Simulation summary

With rVV10, we obtain for Sn5PbSe8 (space group C2/m) (remark: doubtful: the cell and its end members may not have kept one structure) an energy of mixing from Sn3Se4 and Pb3Se4 in the R-3m structure of 2.174 meV/atom.